Simulation summary

Q: What does HSE06-D3//r²SCAN+rVV10 give for trifluoroacetylacetone (enol) adsorbed on Si(100)-(2×1), with one OH and one H on each dimer, and every OH on the same side of the row (0.85 intact molecules per nm²) (remark: not checked against measurements; at best metastable, as a reacted form is lower in r2SCAN+rVV10)?
A: The adsorption energy (negative if bound) is -0.64 eV.

Q: What does r²SCAN+rVV10 give for Ti(C5Me5)(OMe)3 adsorbed on α-cristobalite SiO2(101) with 4.9 single silanols per nm² (0.61 intact molecules per nm²) (remark: this method missed its lab check)?
A: The adsorption energy (negative if bound) is -1.30 eV.